Calculated properties

NbSe<sub>2</sub> (space group P6<sub>3</sub>/mmc, hexagonal), nanosheet, 1 layer by LDA => cleavage energy 0.36 J/m²
NaIn (space group Pm-3m, cubic) by LDA (remark: doubtful: it includes the strain energy of another functional's geometry) => formation energy -0.06 eV per atom
Ba<sub>3</sub>SrNb<sub>2</sub>O<sub>9</sub> (space group P-3m1, trigonal), N incorporated on the O sublattice (6-fold site), 1 in 18 by PBEsol => net spin moment of the cell 1 μB
TiS (11-20) surface (space group P-6m2, hexagonal), 11.3 Å film by LDA => work function 3.90 eV
MgPb<sub>4</sub>SnSe<sub>4</sub>S<sub>2</sub> (space group P2/m, monoclinic) by PET-OMAD-S (machine-learned potential) (remark: doubtful: the cell and its end members may not have kept one structure) => energy of mixing from MgPb4SnS6 and MgPb4SnSe6 in the P2/m structure 7.343 meV/atom
ordered HfSe<sub>1.25</sub>S<sub>0.75</sub>, nanosheet by LDA => mean distance to the nearest neighbour 2.563 Å, height between the outermost atoms 3.186 Å, lattice constant a 7.287 Å, lattice constant b 12.62 Å, mean distance from S to its 3 nearest neighbours 2.517 Å, mean distance from Se to its 3 nearest neighbours 2.641 Å
NbMoN2 (space group Pmm2), C substituting for N (next to 2 Mo and 4 Nb), 6.25% C by PBE => density of states within about 0.4 eV of the Fermi level 0.373 states/eV per atom
FeBr<sub>3</sub> (space group R-3, rhombohedral), nanosheet, 2 layers by rev-vdW-DF2 => ionization potential 6.55 eV